{"compound": "Hg2STe", "space_group": "P-4m2", "system": "Sb substituting for Te, 1 in 8", "method": "DFT (r2SCAN)", "unit-cell edge length a [Å]": 4.430, "c-axis lattice parameter [Å]": 6.238, "average distance from the dopant site to its 4 nearest neighbors [Å]": 2.709, "change in average atomic volume [%]": -0.265}